First-principles data

We ran PBEsol on r2SCAN geometries on a recoiling C atom in SiC (space group P63mc) (4H polytype, on one of the polytype's inequivalent sites, bonded to 4 Si, 192-atom cell at 0 K, kicked along [-1 0.52 0.48 0.73], 45° from pointing at a bonded neighbour, on a line that passes 0.9 Å from the Si atom 4.3 Å ahead, one trajectory after a recoil of 27.1 eV) (remark: not checked against measurements; run without spin, though a magnetic state lies lower) and found that its excess energy of the relaxed damaged cell over the undamaged cell is 10.71 eV.
We ran DFT-r2SCAN on a primary Al recoil in AlAs (space group F-43m) (bonded to 4 As, 144-atom cell at 0 K, kicked about 3° off [110], 38° from pointing at a bonded neighbour, on a line that passes 0.2 Å from the Al atom 4.0 Å ahead, one trajectory after a recoil of 11.9 eV) (remark: not checked against measurements) and found that its excess energy of the relaxed damaged cell over the undamaged cell is 5.43 eV.
We ran DFT-r2SCAN on a primary W recoil in S2W (2H polytype, bonded to 6 S, 150-atom cell at 0 K, at r2SCAN+rVV10's lattice, kicked about 3° off the line of one of its bonds, away from that neighbour, 42° from pointing at a bonded neighbour, 47° from the c axis, on a line that passes 1.3 Å from the S atom 3.8 Å ahead, one trajectory after a recoil of 20.6 eV) (remark: not checked against measurements) and found that its excess energy of the relaxed damaged cell over the undamaged cell is 9.55 eV.
We ran r2SCAN molecular dynamics on a primary O recoil in GaInO4Zn (layered, Ga/Zn-ordered structure, axes b < a < c, bonded to 3 In and 1 Zn, 182-atom cell at 0 K, kicked along [0.04 1 0.49], 31° from pointing at a bonded neighbour, on a line that passes 1.1 Å from the O atom 2.6 Å ahead) (remark: not checked against measurements) and found that its stored energy E_stored of the relaxed displacement damage from a primary knock-on atom of 20.6 eV is 5.98 eV.
When a primary In recoil in ordered In0.5Ga0.5As (CuAu-ordered zinc blende structure, bonded to 4 As, 144-atom cell at 0 K, kicked along [0.59 -0.24 1], 47° from pointing at a bonded neighbour, on a line that passes 1.1 Å from the As atom 4.7 Å ahead, one trajectory after a recoil of 13.1 eV) is calculated with HSE06 on r2SCAN geometries (remark: not checked against measurements), the excess energy of the relaxed damaged cell over the undamaged cell is 4.03 eV.
When a primary Hf recoil in HfO2 (monoclinic baddeleyite structure, axes a < b < c, β = 99°, bonded to 7 O, 192-atom cell at 0 K, kicked along [-1 -0.09 0.02], 47° from pointing at a bonded neighbour, on a line that passes 0.8 Å from the O atom 3.5 Å ahead, one trajectory after a recoil of 51.4 eV) is calculated with RPBE on r2SCAN geometries (remark: not checked against measurements), the excess energy of the relaxed damaged cell over the undamaged cell is 11.76 eV.
When a primary N recoil in BN (hexagonal BN structure, bonded to 3 B, 192-atom cell at 0 K, at r2SCAN+rVV10's lattice, kicked about 3° off [-1010], 3° from pointing at a bonded neighbour, on a line that passes 0.1 Å from the B atom 1.4 Å ahead, one trajectory after a recoil of 88.7 eV) is calculated with PBEsol on r2SCAN geometries (remark: not checked against measurements), the excess energy of the relaxed damaged cell over the undamaged cell is 10.24 eV.